Calculated properties

Within HSE06 hybrid DFT, a neutral C-on-Ge antisite defect (site 2 of 3) in Ge3Si6C in Imm2 (50-atom cell, μ_i = μ_i(pure element)) (remark: doubtful: it includes the strain energy of another functional's geometry) is found to have a ΔE_f of 0.67 eV.
Within DFT (PBEsol), a neutral Cu vacancy defect (next to 4 Cu, 4 Mo and 4 Pt) in Cu3Pt2Mo3 in P-4m2 (32-atom supercell) is found to have a DOS within ~0.4 eV of E_F of 0.702 states/eV per atom.
Ca3N2 (10-11) in P-3m1 (14.8 Å thick) was studied in r2SCAN+D3(BJ), where its calculated band gap equals 1.16 eV. Measurements on bulk Ca3N2 (α, anti-bixbyite, Ia-3) find a band gap of 1.55 eV.
Within r2SCAN+rVV10, a neutral Co vacancy defect in Zn2PtCo in P4/mmm (32-atom supercell) is found to have a DOS within ~0.4 eV of E_F of 0.342 states/eV per atom, a spin polarization ratio near the Fermi energy of -23.43 %, a total spin magnetic moment of the cell of 10.08 Bohr magnetons and a highest spin magnetic moment among all atomic sites of 1.697 Bohr magnetons.
Within DFT (PBEsol), K2TlCsS2 in Pmn21 is found to have a reciprocal of the direction-averaged inverse hole effective mass of 1.158 m_e and a median of the optical transition energies of 4.477 eV.
Within r2SCAN+SOC, monoclinic WP2 (100) (11.1 Å thick) is found to have a WF of 4.77 eV.
α-V2O5 (100) (5.3 Å thick) was studied in HSE06 hybrid DFT, where its surface formation energy equals 0.21 J m-2.
Within r2SCAN meta-GGA, the (110) surface of GaAl2P3 in C2221 (10.4 Å film) is found to have a calculated band gap of 1.13 eV.